DFT results

According to r2SCAN, Lu7Ni2B4C7 in I4/mmm has a formation energy of -0.65 eV/atom.
According to r2SCAN, Ba3MgO4 in Cmc2_1 has a volume of 19.8 Å³/atom.